Simulation summary

| formula | space group | functional | largest local d moment surviving at long times in the paramagnet [μ_B] | largest instantaneous d-shell moment m_inst [μ_B] | quasiparticle mass enhancement 1/Z |
|---|---|---|---|---|---|
| SnVHf | I4/mmm | PBEsol+DMFT | 0.366 | 1.957 | 1.306 |